At the PBEsol (partly with r2SCAN force constants) + T-matrix level, zirconium at the silicon position (Zr$_{Si}$) in zincblende SiC (charge state q = 0) (remark: not checked against measurements; from a small supercell, whose images affect the defect strongly) shows a resonance frequency for phonon scattering of 4.4 THz.